Relaxed structures from a DFT study of an O vacancy near the interface of amorphous HfO2 on amorphous In2O3

They can include metastable forms and reference structures, such as a clean host or a free molecule. Learned potentials proposed many of the starting structures, and made any amorphous part.

A periodic cell (Hf40In52O157, charge +2), relaxed in r2SCAN:
249
Lattice="11 0 0 0 11 0 0 0 26.2338" pbc="T T T"
O 7.721 3.745 0.03
O 9.521 7.061 0.194
Hf 7.706 8.097 0.182
Hf 5.736 5.324 0.289
O 5.836 9.424 0.275
O 0.019 4.552 0.377
In 1.869 5.638 0.463
O 3.997 6.311 0.457
O 1.036 0.785 0.615
In 9.838 0.22 0.696
O 7.704 0.877 0.841
O 2.699 3.633 1.013
O 2.776 9.624 1.13
In 4.27 8.185 1.269
In 5.678 0.301 1.44
In 0.732 2.895 1.436
O 3.743 1.236 1.636
O 6.597 7.055 1.568
O 8.689 9.316 1.608
In 10.767 8.259 1.83
O 9.877 2.001 1.955
O 1.56 7.152 1.994
In 7.879 2.861 2.074
O 5.612 4.539 2.114
In 2.099 0.118 2.47
O 6.076 1.972 2.694
In 4.193 3.04 2.7
O 0.955 4.678 2.913
O 0.223 10.087 3.029
O 8.194 4.68 3.196
O 1.317 1.913 3.331
O 4.34 7.426 3.313
In 7.542 9.242 3.291
O 5.642 10.158 3.279
In 6.312 6.03 3.437
In 10.137 5.343 3.608
In 2.396 6.384 3.705
O 10.039 7.444 3.682
In 10.259 1.485 4.004
O 8.229 2.001 4.128
O 3.506 4.506 4.144
O 7.13 7.638 4.437
O 2.692 10.542 4.523
In 6.341 0.938 4.625
In 1.604 3.566 4.645
O 4.329 2.003 4.678
In 4.281 9.027 4.777
O 10.417 3.462 4.932
O 7.955 10.432 4.939
In 0.798 9.538 4.992
O 2.287 8.01 5.156
In 8.129 3.75 5.318
O 6.326 5.089 5.4
O 1.308 5.586 5.508
In 8.908 7.579 5.558
O 10.759 0.456 5.723
O 9.202 5.56 5.698
In 4.779 3.705 5.834
In 3.231 0.855 6.15
O 6.688 2.46 6.243
O 5.129 10.685 6.152
O 10.377 8.857 6.45
O 1.877 2.568 6.453
O 4.619 7.919 6.612
In 9.034 10.551 6.679
In 10.8 4.835 6.833
In 2.647 6.722 6.872
O 4.147 5.197 7.224
In 5.991 6.347 7.192
O 7.585 7.923 7.153
O 4.237 2.325 7.514
In 0.383 1.614 7.585
O 9.872 3.137 7.703
O 1.931 10.924 7.658
In 5.735 9.381 7.836
In 6.077 1.446 7.958
O 1.533 5.011 8.097
O 7.457 10.806 8.098
O 10.163 0.118 8.422
O 1.625 7.721 8.377
In 2.993 3.65 8.537
O 9.859 5.98 8.513
In 0.488 9.416 8.539
O 7.231 5.192 8.62
In 8.224 7.249 9.048
O 4.779 10.948 9.046
O 5.966 7.719 9.109
O 1.591 2.172 9.417
In 9.129 4.01 9.44
In 0.692 6.223 9.524
In 2.779 0.374 9.633
O 9.684 8.805 9.607
O 6.567 2.315 9.769
In 8.688 10.88 10.001
O 4.076 4.315 10.142
In 6.117 4.361 10.197
O 1.471 9.958 10.425
O 9.539 1.892 10.648
O 10.851 4.562 10.589
O 6.747 10.015 10.906
In 5.613 0.815 10.973
In 0.539 2.673 11.222
O 8.002 7.375 11.162
In 5.741 7.988 11.173
O 8.038 4.285 11.26
O 3.662 7.382 11.319
O 3.636 1.128 11.421
O 0.688 7.095 11.387
O 5.865 5.835 11.75
In 9.851 8.278 11.684
In 2.115 8.62 11.877
In 3.782 5.366 11.989
O 9.14 10.275 12.024
O 2.045 4.178 12.224
In 8.479 2.561 12.4
O 6.897 1.201 12.537
In 7.817 5.895 12.649
In 0.271 5.39 12.658
O 1.047 1.446 12.929
In 3.104 2.325 13.108
O 4.711 3.616 13.101
O 10.443 3.556 13.088
O 5.851 8.658 13.197
O 0.262 8.971 13.219
In 7.254 10.224 13.167
O 9.66 6.751 13.275
In 10.514 10.906 13.431
O 3.128 9.063 13.626
O 9.315 1.495 14.088
O 7.456 3.573 14.079
O 4.06 5.98 14.204
O 6.922 6.111 14.504
O 3.691 0.968 14.614
Hf 5.714 4.401 14.596
O 0.85 6.232 14.599
Hf 4.548 8.093 14.728
O 8.833 9.232 14.692
Hf 0.238 2.547 14.775
In 2.241 10.432 14.909
O 2.114 3.499 14.957
Hf 10.461 7.858 14.968
O 6.879 0.315 15.144
O 0.47 0.459 15.268
Hf 2.416 5.5 15.485
Hf 7.943 2.16 15.557
O 9.722 3.583 15.687
O 1.117 8.712 15.668
O 6.205 8.46 15.833
O 5.781 2.713 16.023
O 3.9 9.727 16.101
Hf 4.913 0.598 16.192
O 9.283 6.519 16.22
O 3.32 7.171 16.304
Hf 7.193 6.865 16.402
O 5.63 5.398 16.502
Hf 8.072 10.034 16.459
O 9.018 0.828 16.67
O 0.63 2.31 16.831
O 10.075 9.562 17.067
Hf 9.345 4.69 17.26
O 1.865 4.921 17.323
O 7.907 3.239 17.38
Hf 2.21 8.474 17.355
O 6.317 10.758 17.528
Hf 10.91 0.546 17.565
O 3.597 1.205 17.589
O 7.861 8.379 17.734
O 1.648 10.415 17.693
Hf 2.323 2.896 17.786
Hf 6.102 4.039 17.855
O 7.569 5.634 18.127
O 0.653 7.36 18.071
O 4.204 3.619 18.314
O 10.566 4.429 18.759
Hf 9.96 8.553 18.835
O 1.344 1.504 19.078
O 9.915 1.537 19.131
O 8.508 10.22 19.141
O 2.999 8.882 19.238
Hf 6.551 9.661 19.162
O 5.788 7.831 19.345
Hf 2.813 0.041 19.357
Hf 1.159 5.747 19.357
O 1.968 3.779 19.639
O 3.174 6.018 19.653
O 4.824 10.631 19.79
O 6.028 4.504 19.889
O 9.059 7.087 19.864
O 10.905 9.816 20.003
Hf 7.12 6.368 20.126
Hf 0.088 2.882 20.208
O 3.678 1.802 20.446
Hf 3.997 3.871 20.38
Hf 8.683 0.729 20.514
O 7.045 1.92 20.541
Hf 4.003 7.551 20.481
O 0.525 7.294 20.617
O 6.958 10.407 21.142
O 0.187 4.844 21.195
Hf 5.361 0.93 21.262
O 8.3 5.135 21.302
O 2.061 10.722 21.301
O 9.432 2.552 21.415
O 5.462 6.513 21.437
Hf 0.911 9.018 21.648
Hf 9.854 6.498 21.816
Hf 7.339 3.514 21.909
O 7.732 7.636 21.907
O 0.977 2.39 22.034
O 5.217 2.996 22.017
O 3.051 4.664 21.974
O 2.805 8.009 22.01
O 9.29 0.097 22.318
O 10.036 8.506 22.527
O 4.381 0.192 22.792
Hf 2.361 1.03 22.926
Hf 7.981 9.554 22.894
Hf 1.236 4.414 23.047
O 0.624 6.44 23.202
O 6.419 4.743 23.284
Hf 6.452 6.787 23.311
Hf 10.14 1.771 23.356
O 8.041 2.627 23.52
Hf 4.364 4.37 23.581
O 6.064 8.793 23.555
O 2.893 2.803 23.845
O 9.18 6.267 23.827
O 4.508 6.411 23.837
O 1.179 9.033 23.767
O 0.722 0.582 23.915
O 6.974 0.093 23.958
O 10.62 3.663 23.995
Hf 2.628 7.295 23.982
O 2.455 5.213 24.512
Hf 5.05 10.293 24.548
Hf 10.477 7.855 24.604
O 8.592 8.907 24.727
O 3.095 0.362 24.877
O 3.547 8.858 24.934
O 9.368 1.207 25.142
Hf 7.38 1.701 25.193
O 6.864 6.566 25.334
In 9.368 4.843 25.405
O 4.932 3.818 25.459
O 1.293 7.4 25.588
Hf 1.763 10.004 25.586
O 5.415 1.114 25.66
In 3.503 2.195 25.895
O 10.839 9.456 26.209

A periodic cell (Hf40In52O157), relaxed in r2SCAN:
249
Lattice="11 0 0 0 11 0 0 0 26.2338" pbc="T T T"
O 9.493 7.086 0.201
Hf 7.69 8.098 0.196
O 5.808 9.435 0.218
Hf 5.596 5.426 0.286
O 10.963 4.546 0.371
O 3.895 6.4 0.441
In 1.797 5.647 0.531
O 1.016 0.8 0.559
In 9.805 0.206 0.667
O 7.69 0.849 0.745
O 2.68 3.652 0.965
O 2.755 9.661 1.082
In 4.26 8.247 1.339
In 5.686 0.314 1.396
In 0.715 2.889 1.406
O 6.487 7.107 1.544
O 3.743 1.257 1.584
O 8.664 9.322 1.596
In 10.753 8.3 1.85
O 9.855 1.985 1.907
In 7.879 2.884 2.043
O 1.552 7.211 2.006
O 5.579 4.576 2.069
In 2.093 0.137 2.448
O 6.076 1.992 2.63
In 4.188 3.051 2.683
O 0.961 4.717 2.862
O 0.195 10.138 3.009
O 8.174 4.719 3.137
O 5.612 10.16 3.214
O 1.307 1.938 3.282
O 4.32 7.438 3.334
In 7.529 9.286 3.307
In 6.303 6.042 3.432
In 10.123 5.356 3.579
In 2.377 6.421 3.727
O 10.039 7.459 3.674
In 10.238 1.486 3.975
O 8.212 2.045 4.086
O 3.5 4.518 4.12
O 7.14 7.65 4.412
O 2.681 10.573 4.484
In 6.329 0.972 4.608
O 4.342 2.018 4.647
In 1.594 3.586 4.613
In 4.264 9.051 4.794
O 10.414 3.48 4.871
O 7.939 10.495 4.926
In 0.787 9.584 4.994
O 2.27 8.048 5.173
In 8.128 3.766 5.318
O 6.324 5.104 5.383
O 1.313 5.6 5.497
In 8.912 7.597 5.557
O 10.746 0.485 5.708
O 9.203 5.572 5.674
In 4.771 3.724 5.824
In 3.231 0.874 6.137
O 5.113 10.688 6.125
O 6.689 2.476 6.236
O 1.881 2.59 6.421
O 10.372 8.884 6.459
O 4.61 7.928 6.622
In 9.019 10.574 6.68
In 10.803 4.871 6.826
In 2.651 6.753 6.889
O 7.576 7.942 7.142
O 4.147 5.208 7.227
In 5.994 6.36 7.191
O 4.24 2.339 7.504
In 0.382 1.646 7.568
O 1.928 10.952 7.649
O 9.87 3.174 7.687
In 5.723 9.4 7.838
In 6.09 1.479 7.971
O 1.531 5.043 8.102
O 7.449 10.819 8.119
O 10.163 0.153 8.418
O 1.647 7.758 8.413
In 3.003 3.68 8.527
O 9.862 6.024 8.502
In 0.483 9.445 8.525
O 7.244 5.207 8.635
In 8.222 7.292 9.048
O 5.977 7.734 9.118
O 4.778 10.973 9.056
O 1.593 2.212 9.413
In 9.119 4.063 9.425
In 0.687 6.259 9.529
In 2.774 0.408 9.624
O 9.686 8.835 9.625
O 6.571 2.334 9.798
In 8.694 10.904 9.996
O 4.078 4.322 10.156
In 6.123 4.384 10.207
O 1.445 10.009 10.438
O 10.836 4.611 10.605
O 9.554 1.908 10.675
In 5.609 0.825 10.982
O 6.714 10.012 10.959
In 0.536 2.718 11.207
O 8.005 7.398 11.178
In 5.742 8.007 11.181
O 8.043 4.316 11.286
O 3.668 7.394 11.303
O 3.627 1.137 11.436
O 0.687 7.128 11.411
In 9.852 8.302 11.702
O 5.863 5.852 11.776
In 2.128 8.646 11.831
In 3.778 5.386 11.982
O 9.125 10.291 12.037
O 2.038 4.211 12.249
In 8.461 2.577 12.39
O 6.885 1.211 12.568
In 0.26 5.434 12.683
In 7.819 5.93 12.667
O 1.046 1.485 12.933
In 3.105 2.348 13.093
O 4.711 3.631 13.117
O 10.447 3.595 13.11
O 5.863 8.635 13.242
In 7.25 10.222 13.176
O 9.654 6.798 13.318
O 0.255 9.016 13.266
In 10.531 10.964 13.379
O 3.139 9.047 13.595
O 9.321 1.522 14.079
O 7.449 3.576 14.102
O 4.058 5.992 14.213
O 6.921 6.106 14.535
O 3.67 0.975 14.601
Hf 5.708 4.405 14.612
O 0.835 6.263 14.644
Hf 4.543 8.082 14.729
O 8.782 9.224 14.732
Hf 0.246 2.578 14.764
In 2.229 10.422 14.828
O 2.129 3.518 14.976
Hf 10.449 7.926 15.023
O 6.872 0.326 15.166
O 0.485 0.478 15.265
Hf 7.941 2.156 15.543
Hf 2.413 5.521 15.486
O 9.729 3.589 15.701
O 1.155 8.741 15.684
O 6.152 8.426 15.897
O 5.764 2.709 16.041
O 3.845 9.738 16.095
Hf 4.896 0.602 16.173
O 9.279 6.511 16.254
O 3.332 7.163 16.321
Hf 7.176 6.854 16.432
O 5.615 5.368 16.535
Hf 8.064 10.057 16.506
O 9.048 0.832 16.625
O 0.657 2.331 16.823
O 10.092 9.517 17.018
Hf 9.341 4.689 17.266
O 1.902 4.933 17.338
O 7.909 3.218 17.381
Hf 2.25 8.497 17.36
Hf 10.938 0.562 17.498
O 6.223 10.71 17.496
O 3.601 1.183 17.608
O 7.889 8.342 17.735
Hf 2.348 2.913 17.777
O 1.581 10.382 17.837
Hf 6.119 4.011 17.877
O 0.664 7.395 18.075
O 7.552 5.605 18.161
O 4.248 3.532 18.385
O 10.601 4.431 18.733
Hf 9.937 8.546 18.821
O 8.435 10.338 18.86
O 1.416 1.546 19.076
O 9.982 1.539 19.077
Hf 6.535 9.632 19.124
O 3.114 8.94 19.207
Hf 1.188 5.769 19.345
O 5.806 7.786 19.321
Hf 2.893 0.062 19.396
O 2.032 3.797 19.644
O 3.145 6.125 19.608
O 9.015 7.114 19.863
O 4.912 10.633 19.905
O 6.061 4.416 19.965
Hf 0.136 2.888 20.171
Hf 7.104 6.337 20.167
O 10.545 9.863 20.182
Hf 4.056 3.682 20.437
Hf 8.851 0.575 20.45
Hf 4.004 7.583 20.493
O 7.153 1.768 20.587
O 0.467 7.366 20.578
O 3.695 1.69 20.662
O 7.121 10.218 21.057
O 0.23 4.864 21.158
O 8.37 5.076 21.248
O 1.937 10.693 21.223
O 9.504 2.469 21.377
Hf 5.556 0.757 21.502
O 5.462 6.561 21.455
Hf 0.842 9.029 21.7
Hf 7.41 3.44 21.85
Hf 9.854 6.481 21.809
O 3.145 4.637 21.936
O 7.759 7.557 21.946
O 1.029 2.405 21.99
O 2.759 7.999 22.008
O 5.323 2.842 22.104
O 9.303 0.071 22.362
O 9.991 8.478 22.579
O 4.221 10.931 22.722
Hf 2.414 1.025 22.845
Hf 7.999 9.519 22.87
Hf 1.279 4.403 23.007
O 6.435 4.742 23.18
O 0.631 6.425 23.154
Hf 10.178 1.745 23.317
Hf 6.459 6.766 23.344
O 6.761 0.277 23.528
O 8.161 2.725 23.525
Hf 4.407 4.351 23.572
O 6.106 8.795 23.583
O 2.946 2.783 23.795
O 9.188 6.235 23.834
O 1.138 9.004 23.779
O 0.771 0.559 23.85
O 4.526 6.397 23.885
O 10.707 3.626 23.984
Hf 2.603 7.272 23.989
O 2.474 5.188 24.467
Hf 5.006 10.271 24.528
Hf 10.447 7.837 24.641
O 8.548 8.95 24.75
O 3.109 0.398 24.854
O 3.497 8.876 24.89
O 9.325 1.082 25.039
Hf 7.39 1.734 25.128
In 9.361 4.759 25.333
O 6.886 6.514 25.349
O 4.957 3.833 25.455
Hf 1.743 10.063 25.545
O 5.447 1.091 25.579
O 1.245 7.319 25.565
In 3.514 2.214 25.869
O 7.783 3.604 26.184
O 10.84 9.453 26.189

A periodic cell (Hf40In52O157), relaxed in r2SCAN:
249
Lattice="11 0 0 0 11 0 0 0 26.2338" pbc="T T T"
O 5.877 9.456 0.137
O 9.505 7.094 0.183
Hf 7.687 8.123 0.177
Hf 5.55 5.481 0.297
O 10.996 4.568 0.369
In 1.813 5.691 0.547
O 3.888 6.482 0.511
O 1.028 0.816 0.568
In 9.826 0.224 0.672
O 7.713 0.84 0.744
O 2.7 3.674 0.972
O 2.804 9.655 1.084
In 5.707 0.317 1.361
In 0.733 2.909 1.404
In 4.381 8.314 1.487
O 3.77 1.273 1.583
O 6.451 7.17 1.57
O 8.655 9.297 1.614
O 9.847 2.015 1.921
In 10.724 8.304 1.856
O 1.512 7.227 2.029
In 7.876 2.942 2.065
O 5.619 4.546 2.052
In 2.103 0.139 2.431
O 6.12 1.931 2.665
In 4.216 3.046 2.686
O 0.978 4.732 2.879
O 8.221 4.844 2.927
O 5.446 9.905 2.973
O 0.191 10.154 2.986
O 1.318 1.944 3.275
In 7.434 9.255 3.271
In 6.386 5.985 3.436
O 4.309 7.351 3.424
In 10.113 5.344 3.568
In 2.365 6.424 3.732
O 10.076 7.462 3.71
In 10.234 1.539 3.966
O 3.529 4.492 4.124
O 8.224 2.202 4.17
O 7.136 7.636 4.427
O 2.661 10.586 4.478
In 1.625 3.587 4.608
In 6.373 1.062 4.664
O 4.38 2.017 4.665
In 4.223 9.031 4.797
O 7.888 10.544 4.833
O 10.468 3.509 4.886
In 0.76 9.592 4.965
O 2.241 8.071 5.189
O 6.403 5.048 5.411
O 1.386 5.601 5.523
In 8.919 7.599 5.542
In 8.245 3.703 5.647
O 10.693 0.502 5.685
O 9.228 5.579 5.668
In 4.787 3.735 5.835
In 3.226 0.869 6.128
O 5.106 10.66 6.077
O 6.694 2.447 6.343
O 1.869 2.587 6.422
O 10.346 8.916 6.448
O 4.601 7.918 6.634
In 8.967 10.579 6.638
In 10.853 4.926 6.823
In 2.672 6.774 6.902
O 7.579 7.947 7.128
O 4.162 5.209 7.233
In 6.011 6.359 7.172
In 0.341 1.662 7.53
O 4.218 2.329 7.507
O 9.75 3.224 7.573
O 1.899 10.964 7.635
In 5.702 9.394 7.829
In 6.041 1.458 8.04
O 1.535 5.051 8.128
O 7.42 10.806 8.102
O 10.123 0.179 8.384
O 1.625 7.773 8.401
In 2.996 3.678 8.531
O 9.867 6.044 8.489
In 0.458 9.466 8.5
O 7.25 5.195 8.622
In 8.224 7.311 9.041
O 5.986 7.732 9.111
O 4.744 10.953 9.064
O 1.547 2.228 9.389
In 9.11 4.079 9.414
In 0.682 6.282 9.539
In 2.738 0.425 9.612
O 9.678 8.856 9.617
O 6.536 2.33 9.845
In 8.676 10.918 9.98
O 4.072 4.335 10.152
In 6.116 4.397 10.208
O 1.42 10.02 10.426
O 9.528 1.951 10.636
O 10.814 4.632 10.591
In 5.574 0.821 11.025
O 6.706 10.029 10.953
In 0.519 2.744 11.202
O 8.005 7.414 11.169
In 5.736 8.021 11.172
O 8.031 4.335 11.284
O 3.659 7.414 11.286
O 3.591 1.162 11.426
O 0.681 7.146 11.417
In 9.849 8.323 11.701
O 5.856 5.873 11.767
In 2.123 8.668 11.825
In 3.771 5.407 11.977
O 9.127 10.318 12.018
O 2.024 4.24 12.222
In 8.443 2.589 12.379
O 6.877 1.213 12.584
In 0.249 5.457 12.692
In 7.814 5.95 12.664
O 1.03 1.505 12.919
In 3.085 2.377 13.093
O 4.704 3.648 13.11
O 10.436 3.615 13.101
O 5.863 8.646 13.232
In 7.259 10.225 13.18
O 9.645 6.823 13.319
O 0.252 9.036 13.267
In 10.524 10.98 13.376
O 3.142 9.069 13.582
O 9.315 1.542 14.067
O 7.444 3.586 14.099
O 4.051 6.008 14.204
O 6.913 6.115 14.531
O 3.665 1 14.599
Hf 5.704 4.415 14.61
O 0.825 6.288 14.651
Hf 4.541 8.099 14.724
O 8.775 9.256 14.709
Hf 0.238 2.595 14.757
In 2.232 10.44 14.822
O 2.11 3.547 14.932
Hf 10.45 7.96 15.036
O 6.87 0.342 15.169
O 0.483 0.492 15.254
Hf 7.939 2.169 15.54
Hf 2.407 5.539 15.482
O 9.731 3.602 15.704
O 1.17 8.758 15.678
O 6.156 8.439 15.885
O 5.763 2.723 16.039
O 3.851 9.753 16.084
Hf 4.897 0.616 16.17
O 9.274 6.525 16.253
O 3.336 7.178 16.316
Hf 7.173 6.862 16.43
O 5.614 5.377 16.534
Hf 8.06 10.07 16.499
O 9.056 0.84 16.613
O 0.68 2.339 16.813
O 10.088 9.498 16.98
Hf 9.344 4.704 17.269
O 1.918 4.934 17.331
O 7.912 3.228 17.379
Hf 2.254 8.509 17.362
Hf 10.946 0.579 17.488
O 6.222 10.723 17.495
O 3.606 1.19 17.61
O 7.881 8.353 17.73
Hf 2.36 2.921 17.791
O 1.578 10.392 17.836
Hf 6.124 4.022 17.879
O 0.671 7.404 18.072
O 7.554 5.615 18.159
O 4.259 3.537 18.392
O 10.612 4.443 18.729
Hf 9.933 8.556 18.806
O 8.45 10.349 18.837
O 1.424 1.557 19.078
O 9.993 1.554 19.065
Hf 6.544 9.64 19.118
O 3.119 8.95 19.206
O 5.814 7.793 19.322
Hf 2.902 0.071 19.402
Hf 1.196 5.782 19.352
O 3.153 6.141 19.604
O 2.043 3.811 19.651
O 9.026 7.121 19.851
O 4.92 10.629 19.913
O 6.068 4.428 19.967
Hf 0.146 2.9 20.174
Hf 7.111 6.347 20.173
O 10.549 9.868 20.168
Hf 8.864 0.585 20.439
Hf 4.068 3.687 20.446
Hf 4.016 7.594 20.496
O 7.163 1.774 20.577
O 0.479 7.369 20.584
O 3.707 1.698 20.654
O 7.146 10.222 21.039
O 0.241 4.873 21.16
O 8.382 5.08 21.24
O 1.94 10.706 21.222
O 9.514 2.476 21.367
Hf 5.572 0.76 21.508
O 5.471 6.575 21.468
Hf 0.848 9.04 21.697
Hf 7.421 3.442 21.843
Hf 9.859 6.489 21.81
O 3.158 4.652 21.943
O 7.774 7.558 21.935
O 1.04 2.42 21.992
O 2.764 8.002 22.005
O 5.333 2.848 22.103
O 9.317 0.08 22.35
O 9.998 8.488 22.572
O 4.221 10.946 22.716
Hf 2.421 1.034 22.854
Hf 8.008 9.529 22.858
Hf 1.286 4.414 23.019
O 6.449 4.745 23.176
O 0.621 6.429 23.172
Hf 10.189 1.754 23.314
Hf 6.493 6.765 23.355
O 6.763 0.278 23.497
O 8.169 2.711 23.508
Hf 4.421 4.364 23.578
O 6.12 8.794 23.557
O 0.779 0.571 23.848
O 2.955 2.796 23.801
O 9.168 6.249 23.828
O 1.144 9.016 23.771
O 4.556 6.403 23.922
O 10.708 3.64 23.986
Hf 2.621 7.287 23.986
O 2.486 5.207 24.473
Hf 5.026 10.275 24.516
Hf 10.458 7.854 24.637
O 8.559 8.961 24.74
O 3.512 8.896 24.85
O 3.117 0.405 24.867
O 9.345 1.082 25.035
Hf 7.419 1.747 25.134
In 9.374 4.792 25.355
O 6.893 6.511 25.375
O 4.955 3.871 25.47
O 5.465 1.118 25.564
O 1.271 7.361 25.565
Hf 1.776 10.041 25.558
In 3.524 2.23 25.869
O 7.83 3.574 26.168
O 10.851 9.468 26.193

A periodic cell (Hf40In52O157, charge +2), relaxed in r2SCAN:
249
Lattice="11 0 0 0 11 0 0 0 26.2338" pbc="T T T"
O 10.875 9.491 0.015
Hf 7.697 8.138 0.248
Hf 5.517 5.513 0.317
O 9.508 7.164 0.302
O 5.818 9.478 0.26
O 10.959 4.563 0.411
O 3.827 6.476 0.518
In 9.813 0.229 0.645
O 1.048 0.843 0.551
O 7.723 0.858 0.735
In 1.755 5.703 0.681
O 2.702 3.691 0.982
O 2.782 9.714 1.111
In 5.717 0.356 1.391
In 0.748 2.893 1.38
In 4.283 8.306 1.423
O 3.775 1.296 1.59
O 6.435 7.203 1.631
O 8.648 9.351 1.684
O 9.885 1.99 1.892
In 10.713 8.361 1.923
In 7.919 2.895 2.037
O 5.562 4.626 2.085
O 1.522 7.323 2.101
In 2.117 0.178 2.458
O 6.101 2.034 2.63
In 4.188 3.09 2.693
O 1.014 4.813 2.869
O 8.239 4.769 2.981
O 0.184 10.23 3.062
O 5.6 10.2 3.238
O 1.356 1.99 3.271
In 6.474 5.966 3.438
O 4.248 7.527 3.406
In 7.465 9.231 3.352
In 10.131 5.36 3.574
In 2.356 6.49 3.805
O 10.064 7.482 3.76
In 10.276 1.473 3.924
O 8.243 2.064 4.101
O 3.506 4.54 4.162
O 7.172 7.595 4.478
O 2.662 10.604 4.505
In 6.332 0.996 4.574
In 1.59 3.635 4.63
O 4.346 2.029 4.651
O 10.447 3.471 4.781
In 4.217 9.089 4.845
O 7.885 10.492 4.938
In 0.774 9.62 5.027
O 2.229 8.096 5.29
O 6.4 5.039 5.407
In 8.273 3.629 5.523
O 9.213 5.519 5.632
O 1.317 5.618 5.559
In 8.962 7.55 5.639
O 10.707 0.51 5.698
In 4.784 3.746 5.819
In 3.197 0.905 6.14
O 6.687 2.42 6.239
O 5.082 10.714 6.172
O 1.838 2.601 6.431
O 10.357 8.933 6.472
O 4.606 7.937 6.628
In 8.982 10.585 6.664
In 10.78 4.957 6.92
In 2.632 6.774 6.99
In 6.018 6.373 7.128
O 7.575 7.93 7.155
O 4.173 5.226 7.252
In 0.327 1.637 7.525
O 4.21 2.363 7.476
O 9.671 3.166 7.476
O 1.882 10.945 7.63
In 5.709 9.375 7.849
In 6.009 1.41 7.906
O 1.535 5.043 8.142
O 7.402 10.793 8.089
O 10.017 6.412 8.254
O 10.116 0.159 8.392
In 2.961 3.652 8.527
O 1.657 7.741 8.542
O 7.291 5.174 8.599
In 0.403 9.371 8.552
O 4.714 10.989 9.047
In 8.255 7.223 9.052
O 5.956 7.693 9.078
O 1.5 2.211 9.37
In 8.767 3.611 9.375
In 2.678 0.405 9.623
O 6.648 2.394 9.641
In 0.628 6.153 9.631
O 9.589 8.882 9.657
In 8.64 10.852 9.976
O 4.056 4.156 10.19
In 6.05 4.474 10.154
O 10.435 4.5 10.223
O 1.349 10.038 10.441
O 9.37 1.869 10.627
In 5.593 0.866 10.897
O 6.689 10.049 10.886
In 0.396 2.88 11.112
O 3.575 7.492 11.148
In 5.665 8.058 11.115
O 7.916 7.368 11.157
O 3.613 1.192 11.378
O 7.815 4.282 11.354
O 0.493 7.168 11.425
O 1.716 4.674 11.644
O 5.72 5.937 11.666
In 9.711 8.3 11.762
In 2.02 8.641 11.823
In 3.657 5.466 11.855
O 9.077 10.321 12.025
In 8.34 2.594 12.436
O 6.753 1.234 12.545
In 7.618 5.943 12.7
O 0.96 1.547 12.767
In 0.14 5.515 12.832
O 10.27 3.644 12.953
In 3.046 2.282 13.073
O 5.848 8.674 13.174
In 7.229 10.264 13.168
O 4.451 3.78 13.28
O 0.217 9.025 13.291
In 10.52 10.98 13.329
O 9.482 6.806 13.361
O 3.151 9.162 13.505
O 3.803 6.283 13.927
O 9.284 1.531 14.045
O 7.312 3.473 14.231
O 1.728 3.786 14.234
O 6.619 6.013 14.546
Hf 0.166 2.63 14.628
Hf 4.545 8.143 14.649
O 8.752 9.289 14.63
O 3.64 1.049 14.671
Hf 5.581 4.224 14.843
O 0.681 6.283 14.789
In 2.239 10.427 14.838
Hf 10.423 7.999 15.09
O 6.897 0.305 15.152
O 0.507 0.533 15.192
Hf 2.503 5.541 15.203
Hf 7.992 2.12 15.645
O 9.726 3.566 15.71
O 1.22 8.758 15.687
O 6.209 8.417 15.817
O 3.885 9.697 16.046
Hf 4.975 0.536 16.163
O 5.876 2.567 16.229
O 9.148 6.466 16.209
O 3.351 4.099 16.28
O 3.304 7.066 16.312
Hf 7.118 6.804 16.471
Hf 8.079 9.977 16.465
O 9.158 0.732 16.606
O 0.953 2.45 16.669
O 5.734 5.267 16.716
O 10.018 9.191 16.861
Hf 9.386 4.73 17.28
Hf 0.107 0.749 17.414
Hf 2.269 8.44 17.367
O 8.052 3.174 17.491
O 6.277 10.69 17.499
O 3.662 1.034 17.63
Hf 2.707 2.846 17.702
O 7.803 8.316 17.776
O 1.474 10.331 17.879
Hf 6.287 3.932 18.056
O 0.707 7.334 18.127
O 7.663 5.578 18.278
O 4.524 3.212 18.614
O 10.815 4.542 18.61
Hf 9.927 8.599 18.834
O 8.535 10.312 18.812
O 1.51 1.566 19.031
O 10.075 1.597 19.003
Hf 6.594 9.629 19.135
O 3.164 8.982 19.176
Hf 2.92 0.036 19.433
O 2.172 3.919 19.443
O 5.827 7.803 19.374
O 3.129 6.291 19.536
Hf 1.186 5.887 19.56
O 9.064 7.182 19.913
O 4.962 10.623 19.951
Hf 0.274 2.914 20.097
O 6.126 4.463 20.105
Hf 7.14 6.385 20.239
O 10.532 9.887 20.256
Hf 8.963 0.58 20.416
Hf 4.138 3.597 20.542
Hf 4.032 7.654 20.537
O 7.219 1.772 20.586
O 0.481 7.427 20.706
O 3.672 1.64 20.795
O 7.222 10.214 21.044
O 0.275 4.874 21.162
O 1.959 10.687 21.239
O 9.625 2.458 21.316
O 8.444 5.103 21.288
O 5.479 6.642 21.527
Hf 5.654 0.721 21.552
Hf 7.454 3.462 21.84
Hf 0.843 9.095 21.803
O 1.135 2.459 21.932
O 3.187 4.686 21.925
Hf 9.859 6.526 21.9
O 7.809 7.559 22.003
O 5.382 2.813 22.142
O 2.764 8.019 22.065
O 9.331 0.1 22.359
O 9.997 8.513 22.68
O 4.266 10.9 22.737
Hf 2.507 1.058 22.813
Hf 8.047 9.546 22.902
Hf 1.327 4.415 23.027
O 6.459 4.766 23.18
O 0.618 6.411 23.207
Hf 10.24 1.748 23.277
Hf 6.504 6.785 23.413
O 6.79 0.299 23.491
O 8.228 2.745 23.5
Hf 4.43 4.402 23.608
O 6.153 8.818 23.622
O 0.828 0.559 23.773
O 2.988 2.82 23.8
O 9.172 6.26 23.92
O 1.148 8.996 23.869
O 10.767 3.614 23.995
O 4.578 6.427 24
Hf 2.616 7.287 24.056
O 2.522 5.208 24.461
Hf 5.028 10.28 24.552
Hf 10.456 7.856 24.739
O 8.555 8.996 24.819
O 3.143 0.441 24.86
O 3.513 8.909 24.933
O 9.37 1.079 25.006
Hf 7.443 1.747 25.106
In 9.396 4.703 25.314
O 6.89 6.542 25.438
O 4.976 3.887 25.492
O 5.492 1.121 25.567
O 1.244 7.289 25.621
Hf 1.78 10.119 25.567
In 3.554 2.254 25.874
O 7.849 3.553 26.164
